Relaxed structures from a DFT study of Mn on Mg's site in MgZnO2 (Pmc21)

They can include metastable forms and reference structures, such as a clean host or a free molecule. Learned potentials proposed many of the starting structures, and made any amorphous part.

A periodic cell (Mg39MnO80Zn40, charge +2, atomic moments summing to 2.9 μB), relaxed in r2SCAN:
160
Lattice="13.0582 0 0 6.5291 5.614 -10.3053 6.5291 11.228 5.1527" pbc="T T T"
Mg 9.809 4.641 -7.714
Mg 13.056 4.646 -7.721
Mg 16.302 4.64 -7.711
Mg 6.526 4.668 -7.672
Zn 11.447 7.494 -7.719
Zn 14.672 7.49 -7.717
Mg 9.808 10.287 -7.715
Mg 13.057 10.283 -7.721
Mg 16.305 10.284 -7.715
Mg 19.586 10.278 -7.709
Zn 8.196 7.484 -7.634
Zn 17.928 7.482 -7.628
O 17.945 9.36 -7.164
O 21.226 9.362 -7.165
O 6.534 6.549 -7.149
O 9.804 6.521 -7.133
O 13.058 6.517 -7.119
O 16.316 6.521 -7.132
O 11.428 9.368 -7.136
O 14.684 9.366 -7.135
O 19.582 12.145 -7.128
O 13.053 12.159 -7.118
O 16.307 12.156 -7.118
O 22.857 12.157 -7.116
Zn 4.886 3.736 -5.156
Zn 8.164 3.737 -5.159
Zn 11.434 3.736 -5.156
Zn 14.675 3.734 -5.151
Mg 19.585 12.182 -5.156
Zn 14.774 14.944 -5.175
Zn 24.396 14.95 -5.17
Mg 6.529 6.569 -5.14
Mg 9.809 6.557 -5.144
Mg 13.056 6.561 -5.145
Mg 16.304 6.557 -5.142
Zn 8.17 9.361 -5.146
Zn 11.429 9.354 -5.143
Zn 14.677 9.354 -5.142
Zn 17.94 9.361 -5.144
Mg 13.055 12.18 -5.149
Mg 16.311 12.181 -5.145
Mg 22.859 12.183 -5.144
Zn 17.971 14.959 -5.14
Zn 21.197 14.959 -5.141
O 6.526 4.689 -4.575
O 9.8 4.678 -4.554
O 16.31 4.678 -4.553
O 8.17 7.47 -4.588
O 11.429 7.47 -4.561
O 14.683 7.469 -4.561
O 17.945 7.47 -4.589
O 19.585 10.301 -4.577
O 11.439 13.118 -4.555
O 14.672 13.116 -4.555
O 17.948 13.082 -4.568
O 21.221 13.082 -4.567
O 13.045 16.124 -4.586
O 13.055 4.683 -4.538
O 9.795 10.31 -4.549
O 13.054 10.316 -4.541
O 16.314 10.309 -4.55
O 16.325 15.924 -4.531
O 19.584 15.93 -4.54
O 22.839 15.921 -4.528
Zn 4.917 1.87 -2.586
Zn 8.143 1.868 -2.585
Zn 11.335 1.904 -2.588
Zn 14.784 1.904 -2.587
Mg 6.527 4.654 -2.591
Mg 9.785 4.664 -2.58
Mg 13.056 4.661 -2.575
Mg 16.328 4.666 -2.58
Zn 8.16 7.482 -2.585
Zn 11.426 7.484 -2.571
Zn 14.679 7.484 -2.571
Zn 17.947 7.482 -2.585
Mg 9.794 10.264 -2.572
Mg 13.057 10.264 -2.569
Mg 16.32 10.262 -2.573
Mg 19.587 10.258 -2.601
Zn 11.43 13.086 -2.556
Zn 14.693 13.085 -2.555
Zn 17.959 13.078 -2.583
Zn 21.22 13.079 -2.583
O 4.893 3.747 -1.993
O 8.162 3.746 -1.995
O 11.426 3.74 -1.966
O 14.688 3.743 -1.969
O 6.525 6.528 -1.995
O 9.79 6.527 -1.973
O 13.054 6.517 -1.955
O 16.318 6.528 -1.974
O 8.155 9.362 -1.99
O 11.425 9.361 -1.981
O 14.689 9.36 -1.98
O 17.96 9.362 -1.991
O 9.794 12.141 -1.974
O 13.06 12.141 -1.969
O 16.326 12.139 -1.973
O 19.588 12.126 -1.986
O 11.427 14.986 -2.009
O 14.685 14.986 -2.011
O 17.96 14.957 -1.98
O 21.209 14.956 -1.976
O 13.065 0.949 -1.728
Mg 3.323 0.921 -0.01
Mg 9.738 0.917 -0.008
Mg 6.531 0.96 0.01
Zn 4.913 3.751 -0.003
Zn 8.146 3.75 -0.007
Zn 11.414 3.8 0.001
Zn 14.707 3.807 -0.003
Mg 6.528 6.575 -0.018
Mg 9.783 6.574 0
Mg 13.057 6.571 0.016
Mg 16.332 6.578 0
Zn 14.691 9.35 0.008
Zn 8.158 9.364 -0.003
Zn 11.431 9.35 0.007
Zn 17.968 9.364 -0.004
Mg 9.792 12.172 -0.006
Mg 13.06 12.172 0.003
Mg 16.328 12.172 -0.006
Mg 19.589 12.171 -0.032
Mn 13.062 1.002 0.063
O 1.595 1.774 0.535
O 11.471 1.76 0.542
O 4.897 1.871 0.594
O 8.165 1.871 0.595
O 3.265 4.686 0.611
O 6.531 4.707 0.608
O 9.797 4.681 0.611
O 13.059 4.661 0.614
O 8.153 7.483 0.588
O 11.419 7.463 0.594
O 14.695 7.463 0.595
O 17.963 7.485 0.59
O 9.791 10.306 0.6
O 13.06 10.303 0.611
O 16.331 10.305 0.6
O 11.421 13.084 0.583
O 14.7 13.084 0.583
O 17.976 13.068 0.623
O 21.202 13.067 0.623
O 19.59 10.335 0.652
Zn 4.896 7.484 2.572
Zn 8.149 7.482 2.57
Zn 11.418 7.484 2.581
Zn 14.687 7.484 2.583
Mg 6.527 10.255 2.602
Mg 9.806 10.258 2.561
Mg 13.056 10.262 2.58
Mg 16.307 10.257 2.561
O 8.157 9.386 3.182
O 11.423 9.364 3.18
O 14.689 9.364 3.179
O 17.955 9.387 3.183
O 9.8 12.129 3.185
O 13.059 12.137 3.189
O 16.32 12.129 3.187

A periodic cell (Mg15MnO32Zn16, charge +3, net moment 2 μB), relaxed in HSE06:
64
Lattice="-6.5291 5.614 5.1527 -6.5291 5.614 -5.1527 -6.5291 -5.614 5.1527" pbc="T T T"
Mg -9.786 4.672 -2.568
Mg -6.526 4.672 -2.504
O -8.152 3.761 -2.012
O -4.9 3.761 -2.012
O -9.78 6.547 -1.987
Zn -11.257 9.281 -0.055
Mg -9.746 0.914 -0.023
Mg -3.306 0.914 -0.023
Mg -6.526 0.977 0.01
Zn -8.15 3.744 -0.018
Zn -4.902 3.745 -0.018
Zn -11.446 3.872 -0.042
Mg -9.796 6.55 0.002
O -11.645 1.733 0.498
O -13.056 10.563 0.529
O -8.185 1.877 0.586
O -4.867 1.877 0.586
O -13.055 4.702 0.619
O -9.806 4.664 0.585
O -6.526 4.705 0.626
O -11.422 7.487 0.598
Mg -6.526 -0.934 2.55
Mg -9.796 -0.942 2.585
Zn -8.149 1.861 2.565
Zn -4.903 1.861 2.565
Mg -6.526 4.571 2.57
Mg -13.055 4.68 2.598
Mg -9.795 4.653 2.555
Zn -14.665 7.483 2.592
Zn -11.446 7.483 2.592
Zn -14.683 1.872 2.736
Zn -11.427 1.872 2.735
O -14.688 3.743 3.146
O -11.423 3.743 3.146
O -8.148 -1.864 3.17
O -4.904 -1.865 3.17
O -13.055 0.924 3.188
O -9.801 0.933 3.167
O -6.526 0.925 3.18
O -8.165 3.755 3.174
O -4.887 3.755 3.174
O -16.324 6.524 3.179
O -13.055 6.542 3.192
O -9.786 6.524 3.179
Mn -6.526 -4.679 5.133
Zn -8.135 -1.741 5.11
Zn -8.323 3.668 5.098
Zn -14.659 3.76 5.146
Zn -11.451 3.76 5.146
Mg -13.055 0.943 5.166
Mg -9.786 0.936 5.155
Mg -6.526 0.978 5.151
O -7.936 -3.881 5.65
O -9.775 -0.95 5.737
O -14.681 1.857 5.746
O -11.429 1.857 5.747
O -13.055 4.706 5.741
O -8.159 1.873 5.75
O -16.305 4.697 5.767
O -9.805 4.696 5.767
Mg -9.786 -0.96 7.707
Zn -14.835 1.948 7.673
Zn -11.277 1.947 7.674
O -13.054 0.9 8.59

A periodic cell (Mg15MnO32Zn16, charge +2, net moment 3 μB), relaxed in HSE06:
64
Lattice="-6.5291 5.614 5.1527 -6.5291 5.614 -5.1527 -6.5291 -5.614 5.1527" pbc="T T T"
Mg -9.794 4.668 -2.568
Mg -6.529 4.679 -2.54
O -8.15 3.766 -2.005
O -4.906 3.766 -2.008
O -9.795 6.544 -1.975
Mg -9.729 0.92 -0.027
Mg -3.322 0.913 -0.025
Mn -13.053 0.99 0.033
Mg -6.525 0.964 0.004
Zn -11.425 3.795 -0.025
Zn -8.146 3.754 -0.007
Zn -4.907 3.754 -0.01
Mg -13.055 6.568 0
Mg -9.802 6.562 0.009
Zn -11.329 9.336 -0.033
O -11.47 1.76 0.506
O -13.078 10.53 0.545
O -8.159 1.881 0.589
O -4.889 1.881 0.588
O -13.055 4.671 0.61
O -9.803 4.676 0.589
O -6.526 4.724 0.63
O -11.435 7.505 0.59
Mg -9.79 -0.945 2.586
Mg -6.527 -0.945 2.559
Zn -14.707 1.86 2.644
Zn -11.4 1.864 2.636
Zn -8.144 1.874 2.573
Zn -4.908 1.873 2.573
Mg -6.526 4.639 2.59
Mg -13.055 4.659 2.591
Mg -9.797 4.651 2.559
Zn -14.664 7.489 2.581
Zn -11.444 7.489 2.583
O -13.052 0.938 3.15
O -14.692 3.729 3.146
O -11.42 3.73 3.148
O -8.152 -1.871 3.171
O -4.901 -1.868 3.168
O -9.786 0.93 3.178
O -6.526 0.919 3.181
O -8.156 3.769 3.171
O -4.897 3.768 3.174
O -16.305 6.522 3.165
O -13.054 6.529 3.182
O -9.8 6.524 3.167
Zn -8.151 -1.82 5.13
Mg -13.053 0.957 5.133
Zn -14.67 3.74 5.146
Zn -11.445 3.736 5.148
Zn -8.253 3.724 5.12
Mg -9.779 0.948 5.162
O -8.101 -3.878 5.669
O -9.776 -0.943 5.739
O -8.146 1.889 5.741
O -13.058 4.694 5.742
O -14.678 1.847 5.76
O -11.431 1.846 5.763
O -16.303 4.689 5.764
O -9.815 4.685 5.764
Mg -9.786 -0.963 7.711
Zn -14.782 1.911 7.708
Zn -11.327 1.911 7.713
O -13.044 0.95 8.576

A periodic cell (Mg15MnO32Zn16, charge +1, net moment 4 μB), relaxed in HSE06:
64
Lattice="-6.5291 5.614 5.1527 -6.5291 5.614 -5.1527 -6.5291 -5.614 5.1527" pbc="T T T"
Mg -9.789 4.666 -2.576
Mg -6.526 4.656 -2.545
O -8.159 3.756 -1.982
O -4.893 3.756 -1.981
O -9.795 6.541 -1.977
Mg -9.736 0.92 -0.025
Mg -3.317 0.92 -0.024
Mn -13.055 1.02 0.021
Mg -6.526 0.958 0.003
Zn -11.417 3.769 -0.021
Zn -8.148 3.752 0.008
Zn -4.904 3.752 0.008
Mg -13.055 6.56 0.002
Mg -9.799 6.566 0.004
Zn -11.41 9.361 0.006
O -11.419 1.793 0.523
O -8.155 1.872 0.595
O -4.898 1.873 0.596
O -13.055 4.666 0.602
O -9.798 4.683 0.598
O -6.526 4.725 0.63
O -11.431 7.486 0.587
O -13.055 10.375 0.631
Mg -9.793 -0.948 2.577
Mg -6.526 -0.946 2.561
Zn -14.706 1.857 2.598
Zn -11.405 1.857 2.598
Zn -8.145 1.884 2.584
Zn -4.907 1.884 2.584
Mg -13.055 4.655 2.581
Mg -9.791 4.654 2.571
Mg -6.526 4.686 2.601
Zn -14.673 7.489 2.575
Zn -11.437 7.488 2.575
O -13.055 0.932 3.15
O -14.69 3.73 3.143
O -11.42 3.73 3.143
O -8.158 -1.856 3.162
O -4.894 -1.856 3.162
O -9.786 0.927 3.175
O -6.526 0.919 3.182
O -8.149 3.774 3.178
O -4.904 3.774 3.178
O -16.311 6.528 3.164
O -13.055 6.527 3.179
O -9.798 6.529 3.164
Zn -8.165 -1.846 5.131
Mg -13.055 0.961 5.13
Zn -14.681 3.736 5.142
Zn -11.429 3.736 5.142
Mg -9.782 0.952 5.157
Zn -8.172 3.748 5.158
O -8.163 -3.821 5.676
O -14.683 1.851 5.745
O -11.427 1.851 5.745
O -8.15 1.872 5.739
O -13.055 4.689 5.739
O -9.783 -0.931 5.751
O -16.308 4.682 5.755
O -9.802 4.683 5.755
Mg -9.79 -0.96 7.723
Zn -14.74 1.901 7.713
Zn -11.37 1.901 7.713
O -13.055 1.006 8.454

A periodic cell (Mg15MnO32Zn16, net moment 5 μB), relaxed in HSE06 with forces of up to 0.10 eV/Å left:
64
Lattice="-6.5291 5.614 5.1527 -6.5291 5.614 -5.1527 -6.5291 -5.614 5.1527" pbc="T T T"
Mg -9.79 4.658 -2.578
Mg -6.527 4.653 -2.56
O -8.163 3.751 -1.985
O -4.889 3.752 -1.985
O -9.793 6.528 -1.975
Mg -9.783 0.96 -0.002
Mg -6.527 0.961 -0.003
Mg -3.27 0.96 -0.002
Zn -8.163 3.739 0.001
Zn -4.889 3.739 0
Zn -11.416 3.765 0
Mg -13.055 6.577 0
Mg -9.788 6.574 -0.005
Zn -11.411 9.345 -0.003
O -11.374 1.9 0.616
O -8.153 1.859 0.591
O -4.899 1.859 0.59
O -13.055 4.703 0.598
O -9.781 4.709 0.604
O -6.526 4.691 0.583
O -11.418 7.466 0.591
O -13.055 10.247 0.623
Mg -9.792 -0.955 2.574
Mg -6.526 -0.955 2.575
Zn -14.69 1.878 2.599
Zn -11.42 1.878 2.599
Zn -8.159 1.867 2.577
Zn -4.894 1.867 2.576
Mg -6.526 4.644 2.554
Mg -13.056 4.661 2.572
Mg -9.788 4.66 2.575
Zn -14.686 7.485 2.576
Zn -11.423 7.486 2.576
O -8.159 -1.857 3.165
O -4.894 -1.858 3.165
O -13.055 0.919 3.185
O -9.788 0.914 3.179
O -6.526 0.916 3.179
O -14.687 3.766 3.169
O -11.423 3.767 3.169
O -8.157 3.752 3.163
O -4.895 3.752 3.162
O -16.32 6.533 3.178
O -13.055 6.533 3.177
O -9.789 6.533 3.178
Mn -6.526 -4.658 5.147
Mg -9.792 0.96 5.149
Zn -8.166 -1.848 5.152
Mg -13.055 0.961 5.167
Zn -8.17 3.731 5.15
Zn -14.686 3.754 5.154
Zn -11.424 3.754 5.153
O -14.693 1.872 5.729
O -11.418 1.872 5.729
O -8.163 1.852 5.743
O -8.207 -3.715 5.768
O -9.801 -0.905 5.756
O -16.322 4.703 5.753
O -13.055 4.705 5.755
O -9.788 4.703 5.754
Mg -9.793 -0.954 7.727
Zn -14.701 1.881 7.715
Zn -11.409 1.88 7.715
O -13.055 0.917 8.249

A periodic cell (Mg15MnO32Zn16, charge -1), relaxed in HSE06 with forces of up to 0.24 eV/Å left:
64
Lattice="-6.5291 5.614 5.1527 -6.5291 5.614 -5.1527 -6.5291 -5.614 5.1527" pbc="T T T"
Mg -9.793 4.672 -2.572
Mg -6.53 4.657 -2.552
O -8.162 3.76 -1.993
O -4.897 3.761 -1.993
O -9.782 6.548 -1.983
Mn -13.062 0.869 0.048
Mg -9.806 0.967 -0.013
Mg -6.529 0.98 -0.003
Mg -3.254 0.967 -0.012
Zn -11.441 3.77 -0.011
Zn -8.162 3.766 0.003
Zn -4.897 3.766 0.002
Mg -9.786 6.583 -0.004
Zn -11.386 9.36 -0.018
O -11.52 1.83 0.545
O -8.178 1.878 0.579
O -4.882 1.878 0.579
O -13.058 4.722 0.603
O -9.801 4.709 0.594
O -6.529 4.726 0.619
O -11.423 7.493 0.578
O -13.057 10.346 0.599
Mg -9.794 -0.942 2.581
Mg -6.529 -0.934 2.561
Zn -14.68 1.882 2.578
Zn -11.439 1.882 2.577
Zn -8.165 1.879 2.569
Zn -4.895 1.879 2.569
Mg -13.059 4.676 2.575
Mg -9.798 4.669 2.564
Mg -6.53 4.676 2.588
Zn -14.694 7.488 2.574
Zn -11.424 7.488 2.574
O -8.156 -1.843 3.159
O -4.902 -1.843 3.159
O -13.059 0.915 3.172
O -9.807 0.934 3.168
O -6.53 0.934 3.174
O -14.69 3.76 3.156
O -11.427 3.76 3.155
O -8.162 3.769 3.157
O -4.897 3.769 3.157
O -16.329 6.536 3.175
O -13.059 6.544 3.179
O -9.789 6.536 3.175
Zn -8.148 -1.842 5.141
Mg -13.058 0.973 5.145
Mg -9.802 0.97 5.148
Mg -6.53 0.977 5.147
Zn -8.2 3.747 5.135
Zn -14.686 3.765 5.153
Zn -11.431 3.765 5.152
O -8.071 -3.78 5.698
O -9.787 -0.903 5.747
O -14.683 1.878 5.748
O -11.433 1.878 5.748
O -8.165 1.881 5.731
O -13.059 4.725 5.747
O -16.324 4.723 5.761
O -9.792 4.722 5.761
Mg -9.79 -0.945 7.716
Zn -14.694 1.886 7.737
Zn -11.424 1.887 7.737
O -13.058 0.929 8.458

A periodic cell (Mg15MnO32Zn16, charge -1, net moment 4 μB), relaxed in HSE06 with forces of up to 0.11 eV/Å left:
64
Lattice="-6.5291 5.614 5.1527 -6.5291 5.614 -5.1527 -6.5291 -5.614 5.1527" pbc="T T T"
Mg -9.789 4.661 -2.577
Mg -6.526 4.652 -2.556
O -8.164 3.749 -1.986
O -4.888 3.749 -1.986
O -9.793 6.528 -1.971
Mg -9.774 0.957 -0.003
Mg -6.526 0.957 -0.004
Mg -3.278 0.957 -0.002
Zn -8.162 3.746 0.001
Zn -4.891 3.746 0.001
Zn -11.417 3.772 -0.003
Mg -13.055 6.576 0
Mg -9.787 6.572 -0.003
Zn -11.406 9.346 -0.004
O -11.359 1.907 0.613
O -8.149 1.864 0.588
O -4.904 1.865 0.588
O -13.055 4.707 0.603
O -9.781 4.711 0.606
O -6.526 4.695 0.591
O -11.418 7.466 0.588
O -13.055 10.235 0.629
Mg -9.792 -0.953 2.576
Mg -6.526 -0.953 2.575
Zn -14.69 1.874 2.597
Zn -11.421 1.874 2.597
Zn -8.159 1.864 2.575
Zn -4.894 1.864 2.575
Mg -6.526 4.643 2.559
Mg -13.055 4.662 2.574
Mg -9.788 4.661 2.575
Zn -14.687 7.482 2.576
Zn -11.424 7.482 2.576
O -8.159 -1.857 3.161
O -4.893 -1.857 3.162
O -13.055 0.915 3.186
O -9.788 0.914 3.181
O -6.526 0.915 3.181
O -4.894 3.75 3.161
O -14.688 3.763 3.166
O -11.423 3.763 3.166
O -8.158 3.75 3.161
O -16.32 6.53 3.18
O -13.055 6.531 3.178
O -9.79 6.53 3.18
Zn -8.164 -1.841 5.15
Mg -9.794 0.959 5.149
Zn -8.175 3.732 5.149
Mn -6.527 -4.662 5.151
Mg -13.055 0.958 5.162
Zn -14.686 3.757 5.153
Zn -11.424 3.757 5.153
O -14.69 1.872 5.727
O -11.42 1.872 5.727
O -8.163 1.852 5.741
O -8.222 -3.707 5.766
O -9.8 -0.903 5.759
O -16.32 4.704 5.758
O -13.055 4.705 5.758
O -9.789 4.704 5.757
Mg -9.793 -0.953 7.727
Zn -14.702 1.878 7.715
Zn -11.409 1.878 7.716
O -13.055 0.915 8.242

A periodic cell (Mg15MnO32Zn16, charge +3, net moment 2 μB), relaxed in DD-RSH-CAM with forces of up to 0.16 eV/Å left:
64
Lattice="-6.5291 5.614 5.1527 -6.5291 5.614 -5.1527 -6.5291 -5.614 5.1527" pbc="T T T"
Mg -9.778 4.68 -2.576
Mg -6.526 4.685 -2.482
O -8.149 3.769 -2.01
O -4.903 3.767 -2.009
O -9.776 6.541 -1.972
Zn -11.445 3.888 -0.054
Zn -11.25 9.28 -0.063
Mg -9.739 0.901 -0.036
Mg -3.313 0.9 -0.037
Mg -6.526 0.969 0.003
Zn -8.162 3.737 -0.012
Zn -4.891 3.738 -0.011
Mg -9.794 6.544 0.008
O -11.659 1.726 0.495
O -13.055 10.565 0.54
O -8.185 1.861 0.58
O -4.866 1.862 0.579
O -13.055 4.713 0.608
O -9.807 4.669 0.59
O -6.527 4.691 0.629
O -11.421 7.483 0.589
Mg -6.525 -0.921 2.544
Mg -9.805 -0.933 2.578
Zn -8.16 1.852 2.562
Zn -4.892 1.85 2.561
Mg -6.525 4.558 2.567
Mg -13.055 4.689 2.584
Mg -9.801 4.657 2.551
Zn -14.662 7.488 2.586
Zn -11.449 7.487 2.586
Zn -14.68 1.872 2.758
Zn -11.43 1.872 2.758
O -14.682 3.751 3.148
O -11.429 3.75 3.149
O -8.152 -1.848 3.158
O -4.9 -1.85 3.159
O -13.055 0.925 3.219
O -9.805 0.928 3.181
O -6.527 0.93 3.179
O -8.169 3.753 3.163
O -4.883 3.751 3.163
O -16.317 6.523 3.178
O -13.056 6.542 3.191
O -9.792 6.523 3.177
Mn -6.527 -4.689 5.135
Zn -8.135 -1.725 5.097
Mg -6.526 0.982 5.144
Zn -8.33 3.667 5.09
Mg -13.054 0.931 5.192
Mg -9.787 0.93 5.162
Zn -14.656 3.761 5.151
Zn -11.454 3.762 5.152
O -7.923 -3.887 5.647
O -9.774 -0.945 5.742
O -14.682 1.854 5.747
O -11.428 1.855 5.748
O -8.161 1.87 5.741
O -13.056 4.71 5.744
O -16.303 4.698 5.764
O -9.807 4.698 5.763
Mg -9.782 -0.957 7.703
Zn -14.843 1.954 7.678
Zn -11.268 1.953 7.68
O -13.054 0.888 8.6

A periodic cell (Mg15MnO32Zn16, charge +2, net moment 3 μB), relaxed in DD-RSH-CAM with forces of up to 0.11 eV/Å left:
64
Lattice="-6.5291 5.614 5.1527 -6.5291 5.614 -5.1527 -6.5291 -5.614 5.1527" pbc="T T T"
Mg -9.79 4.674 -2.573
Mg -6.526 4.689 -2.525
O -8.146 3.774 -2.007
O -4.907 3.772 -2.009
O -9.791 6.54 -1.97
Mg -9.73 0.911 -0.028
Mg -3.324 0.905 -0.032
Mn -13.054 0.991 0.043
Mg -6.525 0.956 0
Zn -8.15 3.749 -0.003
Zn -11.422 3.796 -0.025
Zn -4.901 3.751 -0.005
Mg -9.801 6.553 0.008
Zn -11.319 9.334 -0.04
O -11.468 1.749 0.51
O -8.161 1.869 0.583
O -4.888 1.87 0.582
O -13.055 4.675 0.607
O -9.802 4.677 0.595
O -6.526 4.719 0.634
O -11.432 7.499 0.581
O -13.068 10.537 0.552
Mg -9.795 -0.937 2.58
Mg -6.526 -0.941 2.56
Zn -14.708 1.864 2.648
Zn -11.399 1.865 2.645
Zn -8.148 1.865 2.572
Zn -4.905 1.865 2.57
Mg -6.528 4.63 2.59
Mg -13.053 4.665 2.585
Mg -9.797 4.66 2.56
Zn -14.663 7.492 2.579
Zn -11.449 7.49 2.578
O -14.691 3.738 3.142
O -11.42 3.737 3.146
O -8.158 -1.861 3.163
O -4.897 -1.861 3.164
O -13.055 0.94 3.162
O -9.789 0.926 3.186
O -6.525 0.917 3.182
O -8.159 3.767 3.164
O -4.895 3.767 3.165
O -16.304 6.527 3.169
O -13.056 6.528 3.183
O -9.808 6.526 3.168
Zn -8.155 -1.808 5.122
Mg -13.053 0.95 5.146
Mg -6.525 0.954 5.148
Zn -14.664 3.741 5.147
Zn -11.445 3.74 5.15
Zn -8.254 3.724 5.115
Mg -9.781 0.943 5.163
O -8.102 -3.881 5.655
O -9.777 -0.938 5.747
O -8.148 1.884 5.736
O -13.055 4.697 5.748
O -14.681 1.844 5.756
O -11.43 1.844 5.761
O -16.298 4.688 5.762
O -9.812 4.686 5.764
Mg -9.786 -0.952 7.712
Zn -14.793 1.916 7.709
Zn -11.326 1.913 7.716
O -13.058 0.939 8.59

A periodic cell (Mg15MnO32Zn16, charge +1, net moment 4 μB), relaxed in DD-RSH-CAM with forces of up to 0.14 eV/Å left:
64
Lattice="-6.5291 5.614 5.1527 -6.5291 5.614 -5.1527 -6.5291 -5.614 5.1527" pbc="T T T"
Mg -9.787 4.672 -2.578
Mg -6.526 4.658 -2.549
O -8.158 3.76 -1.988
O -4.894 3.76 -1.987
O -9.792 6.539 -1.972
Mg -9.741 0.919 -0.022
Mg -3.311 0.92 -0.022
Mn -13.054 1.005 0.012
Mg -6.526 0.951 0.001
Zn -11.414 3.779 -0.021
Zn -8.151 3.75 0.005
Zn -4.902 3.75 0.005
Mg -13.055 6.56 0.001
Mg -9.795 6.561 0.004
Zn -11.406 9.355 0.004
O -11.426 1.796 0.518
O -8.155 1.866 0.59
O -4.897 1.866 0.59
O -13.055 4.673 0.604
O -9.795 4.687 0.605
O -6.526 4.723 0.628
O -11.427 7.477 0.584
O -13.055 10.363 0.63
Mg -9.794 -0.942 2.574
Mg -6.526 -0.939 2.565
Zn -14.707 1.863 2.602
Zn -11.404 1.863 2.603
Zn -8.148 1.878 2.583
Zn -4.904 1.879 2.583
Mg -13.055 4.661 2.579
Mg -9.791 4.663 2.572
Mg -6.526 4.675 2.592
Zn -14.675 7.487 2.576
Zn -11.435 7.487 2.576
O -13.055 0.93 3.148
O -14.691 3.74 3.144
O -11.42 3.74 3.143
O -8.159 -1.851 3.159
O -4.893 -1.851 3.158
O -9.789 0.925 3.18
O -6.526 0.92 3.185
O -8.151 3.776 3.171
O -4.901 3.775 3.172
O -16.314 6.531 3.17
O -13.055 6.526 3.182
O -9.796 6.531 3.171
Zn -8.167 -1.836 5.132
Mg -13.055 0.954 5.128
Zn -14.68 3.74 5.146
Zn -11.43 3.74 5.146
Mg -9.786 0.947 5.157
Zn -8.175 3.741 5.157
O -8.156 -3.818 5.672
O -14.68 1.848 5.743
O -11.43 1.848 5.743
O -8.155 1.863 5.736
O -13.055 4.692 5.748
O -9.786 -0.927 5.757
O -16.31 4.686 5.757
O -9.8 4.687 5.757
Mg -9.79 -0.951 7.725
Zn -14.735 1.901 7.717
Zn -11.375 1.901 7.716
O -13.055 0.987 8.467

A periodic cell (Mg15MnO32Zn16, net moment 5 μB), relaxed in DD-RSH-CAM:
64
Lattice="-6.5291 5.614 5.1527 -6.5291 5.614 -5.1527 -6.5291 -5.614 5.1527" pbc="T T T"
Mg -9.79 4.666 -2.577
Mg -6.527 4.653 -2.556
O -8.166 3.753 -1.99
O -4.886 3.754 -1.99
O -9.796 6.528 -1.968
Mn -13.055 0.951 0.002
Mg -9.772 0.955 0.001
Mg -6.527 0.951 -0.002
Mg -3.281 0.954 0.002
Zn -8.162 3.741 -0.001
Zn -4.891 3.741 -0.001
Zn -11.407 3.77 0.001
Mg -13.055 6.564 0.002
Mg -9.787 6.565 -0.004
Zn -11.411 9.338 -0.001
O -11.354 1.904 0.615
O -8.147 1.858 0.588
O -4.906 1.857 0.587
O -13.054 4.696 0.603
O -9.776 4.71 0.612
O -6.526 4.691 0.583
O -11.417 7.456 0.586
O -13.055 10.228 0.635
Mg -6.526 4.654 2.548
Mg -9.791 -0.947 2.575
Mg -6.526 -0.948 2.577
Zn -14.698 1.881 2.599
Zn -11.412 1.882 2.599
Zn -8.157 1.866 2.577
Zn -4.895 1.866 2.577
Mg -13.056 4.67 2.573
Mg -9.785 4.67 2.577
Zn -14.687 7.482 2.576
Zn -11.423 7.483 2.575
O -8.159 -1.854 3.161
O -4.894 -1.855 3.16
O -13.055 0.92 3.177
O -9.785 0.915 3.186
O -6.526 0.916 3.187
O -14.689 3.773 3.165
O -11.422 3.774 3.165
O -8.154 3.757 3.159
O -4.898 3.757 3.158
O -16.322 6.536 3.185
O -13.054 6.534 3.182
O -9.787 6.536 3.185
Mg -9.794 0.951 5.15
Zn -8.173 -1.843 5.154
Mg -13.056 0.954 5.158
Zn -8.17 3.724 5.152
Zn -14.687 3.757 5.153
Zn -11.423 3.757 5.152
O -8.163 1.842 5.739
O -14.692 1.869 5.717
O -11.419 1.869 5.717
O -8.227 -3.711 5.767
O -9.805 -0.904 5.764
O -16.324 4.702 5.758
O -13.055 4.703 5.761
O -9.786 4.702 5.758
Mg -9.796 -0.945 7.73
Zn -14.701 1.881 7.706
Zn -11.409 1.88 7.706
O -13.055 0.92 8.241

A periodic cell (Mg15MnO32Zn16, charge -1), relaxed in DD-RSH-CAM:
64
Lattice="-6.5291 5.614 5.1527 -6.5291 5.614 -5.1527 -6.5291 -5.614 5.1527" pbc="T T T"
Mg -9.794 4.679 -2.574
Mg -6.529 4.683 -2.551
O -8.157 3.772 -2.007
O -4.901 3.771 -2.006
O -9.788 6.545 -1.976
Mn -13.057 0.937 0.005
Mg -9.793 0.946 -0.01
Mg -3.268 0.946 -0.01
Mg -6.53 0.971 0.002
Zn -11.438 3.785 -0.013
Zn -8.159 3.764 -0.006
Zn -4.899 3.764 -0.005
Mg -9.797 6.572 -0.001
Zn -11.39 9.368 -0.016
O -11.524 1.815 0.541
O -8.18 1.874 0.577
O -4.88 1.874 0.577
O -13.059 4.714 0.612
O -9.802 4.702 0.602
O -6.529 4.725 0.62
O -11.43 7.499 0.577
O -13.059 10.427 0.589
Mg -9.794 -0.934 2.578
Mg -6.53 -0.931 2.566
Zn -14.688 1.875 2.6
Zn -11.43 1.874 2.599
Zn -8.16 1.876 2.574
Zn -4.9 1.876 2.574
Mg -13.059 4.68 2.58
Mg -9.797 4.677 2.568
Mg -6.529 4.664 2.578
Zn -14.686 7.49 2.577
Zn -11.431 7.49 2.577
O -14.692 3.759 3.146
O -11.425 3.759 3.147
O -8.159 -1.849 3.157
O -4.901 -1.849 3.156
O -13.059 0.927 3.179
O -9.8 0.931 3.178
O -6.53 0.926 3.181
O -8.161 3.774 3.156
O -4.898 3.774 3.156
O -16.325 6.538 3.184
O -13.059 6.538 3.188
O -9.793 6.538 3.184
Zn -8.15 -1.831 5.139
Mg -13.059 0.961 5.143
Mg -6.529 0.966 5.148
Zn -14.682 3.759 5.15
Zn -8.198 3.753 5.136
Mg -9.791 0.958 5.152
Zn -11.434 3.759 5.15
O -8.064 -3.802 5.693
O -14.686 1.863 5.741
O -11.432 1.863 5.741
O -8.158 1.884 5.73
O -9.785 -0.913 5.755
O -16.319 4.713 5.764
O -13.058 4.72 5.755
O -9.797 4.714 5.764
Mg -9.792 -0.936 7.721
Zn -14.713 1.887 7.724
Zn -11.405 1.887 7.725
O -13.059 0.921 8.459
